First-principles data

- Ca<sub>3</sub>AgSn<sub>3</sub> (C2/m, No. 12): r2SCAN meta-GGA Ca 3d partial density of states at the Fermi level per eV per Ca atom 0.19, Ag 4d partial density of states at the Fermi level per eV per Ag atom 0.054, Sn 5s partial density of states at the Fermi level per eV per Sn atom 0.011, Sn 5p partial density of states at the Fermi level per eV per Sn atom 0.31
- Sc<sub>8</sub>MgNi<sub>2</sub> (C2/m, No. 12): r2SCAN meta-GGA Sc 3d partial density of states at the Fermi level per eV per Sc atom 0.77, Ni 3d partial density of states at the Fermi level per eV per Ni atom 0.21
- WNi12In3 (P4/mmm): r2SCAN meta-GGA W 5d partial density of states at the Fermi level per eV per W atom 0.24, Ni 3d partial density of states at the Fermi level per eV per Ni atom 0.46, In 5s partial density of states at the Fermi level per eV per In atom 0.054, In 5p partial density of states at the Fermi level per eV per In atom 0.12
- VMo<sub>3</sub>Ga<sub>2</sub>C<sub>2</sub> (P3m1, No. 156): r2SCAN meta-GGA V 3d partial density of states at the Fermi level per eV per V atom 1.07, Mo 4d partial density of states at the Fermi level per eV per Mo atom 0.79, Ga 4s partial density of states at the Fermi level per eV per Ga atom 0.083, Ga 4p partial density of states at the Fermi level per eV per Ga atom 0.16, C 2p partial density of states at the Fermi level per eV per C atom 0.10
- TaV<sub>2</sub>Sb (Ama2, No. 40): r2SCAN meta-GGA Ta 5d partial density of states at the Fermi level per eV per Ta atom 0.29, V 3d partial density of states at the Fermi level per eV per V atom 0.59, Sb 5s partial density of states at the Fermi level per eV per Sb atom 0.002, Sb 5p partial density of states at the Fermi level per eV per Sb atom 0.018
- ScMnPdPt (Pmmm, No. 47): r2SCAN meta-GGA Sc 3d partial density of states at the Fermi level per eV per Sc atom 0.43, Mn 3d partial density of states at the Fermi level per eV per Mn atom 0.33, Pd 4d partial density of states at the Fermi level per eV per Pd atom 0.26, Pt 5d partial density of states at the Fermi level per eV per Pt atom 0.24
- HfIrCu<sub>4</sub> (F-43m, No. 216): r2SCAN meta-GGA Hf 5d partial density of states at the Fermi level per eV per Hf atom 1.56, Ir 5d partial density of states at the Fermi level per eV per Ir atom 0.69, Cu 3d partial density of states at the Fermi level per eV per Cu atom 0.31
- TiTa<sub>2</sub>Be<sub>9</sub> (R-3m, No. 166): r2SCAN meta-GGA Ti 3d partial density of states at the Fermi level per eV per Ti atom 1.10, Ta 5d partial density of states at the Fermi level per eV per Ta atom 0.71
- Sc<sub>2</sub>RhIr (P4/mmm, No. 123): r2SCAN meta-GGA Sc 3d partial density of states at the Fermi level per eV per Sc atom 0.15, Rh 4d partial density of states at the Fermi level per eV per Rh atom 0.22, Ir 5d partial density of states at the Fermi level per eV per Ir atom 0.26
- TaMn3 (P3m1): r2SCAN meta-GGA Ta 5d partial density of states at the Fermi level per eV per Ta atom 0.69, Mn 3d partial density of states at the Fermi level per eV per Mn atom 0.49
- TaCrRh<sub>6</sub> (P4/mmm, No. 123): r2SCAN meta-GGA Ta 5d partial density of states at the Fermi level per eV per Ta atom 0.34, Cr 3d partial density of states at the Fermi level per eV per Cr atom 1.14, Rh 4d partial density of states at the Fermi level per eV per Rh atom 0.65
- W3CrB2 (Fmm2): r2SCAN meta-GGA W 5d partial density of states at the Fermi level per eV per W atom 0.60, Cr 3d partial density of states at the Fermi level per eV per Cr atom 1.53, B 2p partial density of states at the Fermi level per eV per B atom 0.090
- PbMn<sub>3</sub>(BO<sub>3</sub>)<sub>4</sub> (R32, No. 155): r2SCAN+U Pb 6s partial density of states at the Fermi level per eV per Pb atom 0.012, Pb 6p partial density of states at the Fermi level per eV per Pb atom 0.014, Mn 3d partial density of states at the Fermi level per eV per Mn atom 0.50, B 2p partial density of states at the Fermi level per eV per B atom 0.013, O 2p partial density of states at the Fermi level per eV per O atom 0.11
- Zr<sub>3</sub>Si (P4<sub>2</sub>/n, No. 86): r2SCAN meta-GGA Zr 4d partial density of states at the Fermi level per eV per Zr atom 1.13, Si 3p partial density of states at the Fermi level per eV per Si atom 0.19
- La<sub>2</sub>Rh<sub>3</sub>PdGa<sub>4</sub> (P-4m2, No. 115): r2SCAN meta-GGA La 5d partial density of states at the Fermi level per eV per La atom 0.70, La 4f partial density of states at the Fermi level per eV per La atom 0.093, Rh 4d partial density of states at the Fermi level per eV per Rh atom 0.44, Pd 4d partial density of states at the Fermi level per eV per Pd atom 0.15, Ga 4s partial density of states at the Fermi level per eV per Ga atom 0.051, Ga 4p partial density of states at the Fermi level per eV per Ga atom 0.47
- YAg<sub>2</sub>Sn (Pmmn, No. 59): r2SCAN meta-GGA Y 4d partial density of states at the Fermi level per eV per Y atom 0.83, Ag 4d partial density of states at the Fermi level per eV per Ag atom 0.045, Sn 5s partial density of states at the Fermi level per eV per Sn atom 0.018, Sn 5p partial density of states at the Fermi level per eV per Sn atom 0.30
- NaLi<sub>4</sub>Cu<sub>3</sub>F<sub>12</sub> (Im-3, No. 204): r2SCAN meta-GGA Cu 3d partial density of states at the Fermi level per eV per Cu atom 2.33, F 2p partial density of states at the Fermi level per eV per F atom 0.66
- La3Fe4Si4 (I-43m): r2SCAN meta-GGA La 5d partial density of states at the Fermi level per eV per La atom 0.46, La 4f partial density of states at the Fermi level per eV per La atom 0.13, Fe 3d partial density of states at the Fermi level per eV per Fe atom 1.71, Si 3p partial density of states at the Fermi level per eV per Si atom 0.23
- VWMo<sub>2</sub> (P4/mmm, No. 123): r2SCAN meta-GGA V 3d partial density of states at the Fermi level per eV per V atom 0.41, W 5d partial density of states at the Fermi level per eV per W atom 0.22, Mo 4d partial density of states at the Fermi level per eV per Mo atom 0.35
- Sc<sub>2</sub>AsSe (Pmmn, No. 59): r2SCAN meta-GGA Sc 3d partial density of states at the Fermi level per eV per Sc atom 0.65, As 4s partial density of states at the Fermi level per eV per As atom 0.003, As 4p partial density of states at the Fermi level per eV per As atom 0.051, Se 4p partial density of states at the Fermi level per eV per Se atom 0.053
- SrCaAu<sub>2</sub>Sb<sub>2</sub> (P-3m1, No. 164): r2SCAN+rVV10 Sr 4d partial density of states at the Fermi level per eV per Sr atom 0.019, Ca 3d partial density of states at the Fermi level per eV per Ca atom 0.040, Au 5d partial density of states at the Fermi level per eV per Au atom 0.011, Sb 5s partial density of states at the Fermi level per eV per Sb atom 0.009, Sb 5p partial density of states at the Fermi level per eV per Sb atom 0.037
- IrGa2 (Pnma): r2SCAN meta-GGA Ir 5d partial density of states at the Fermi level per eV per Ir atom 0.27, Ga 4s partial density of states at the Fermi level per eV per Ga atom 0.024, Ga 4p partial density of states at the Fermi level per eV per Ga atom 0.11
- MnCo<sub>2</sub>CuN (P4/mmm, No. 123): r2SCAN meta-GGA Mn 3d partial density of states at the Fermi level per eV per Mn atom 0.41, Co 3d partial density of states at the Fermi level per eV per Co atom 0.92, Cu 3d partial density of states at the Fermi level per eV per Cu atom 0.16, N 2p partial density of states at the Fermi level per eV per N atom 0.21
- YZr<sub>5</sub>In<sub>6</sub> (Immm, No. 71): r2SCAN meta-GGA Y 4d partial density of states at the Fermi level per eV per Y atom 0.71, Zr 4d partial density of states at the Fermi level per eV per Zr atom 0.97, In 5s partial density of states at the Fermi level per eV per In atom 0.029, In 5p partial density of states at the Fermi level per eV per In atom 0.20